Sc3Mg7N2 [R-3m, no. 166] (pair: Mg Sc) was studied in PET-MAD scaled to r2SCAN, in a cluster expansion on structures that the potential relaxed and DFT didn't, where its ordering energy by a learned potential's cluster expansion, scaled to DFT equals 316 meV per atom.